Simulation summary

Formula & Case & Functional & Remark & ¹¹⁵In quadrupolar coupling constant C_Q [MHz] \\
\hline
amorphous InGaZnO4 & In atom (bonded to 6 O; 3.78 Å from the defect) at interstitial H (charge -1; as H on metal; nearest metals Ga at 1.6 Å, Ga at 2.1 Å, Zn at 3.3 Å, In at 3.3 Å and Ga at 3.3 Å) & HSE06 on r2SCAN geometries & such values missed their lab check, which had only other elements; a learned potential made the glass; usually not the lowest form at this charge & 313 \\